{"formula": "Mo2O3", "sg": "Pbcn", "case": "(211) surface", "xc": "r2SCAN+U", "surface energy [J/m2]": 1.89}
{"formula": "(001) Hg₂Rb₃ surface", "sg": "Immm, orthorhombic", "xc": "r2SCAN", "surface energy [J/m2]": 0.11}
{"formula": "(211) BiMoNb₅Sb surface", "sg": "Pmm2, orthorhombic", "xc": "r2SCAN", "surface energy [J/m2]": 1.97}
{"formula": "(101̄0) GaZnMn₆Nb₆Si₄ surface", "sg": "P6̄2m, hexagonal", "xc": "r2SCAN", "surface energy [J/m2]": 2.22}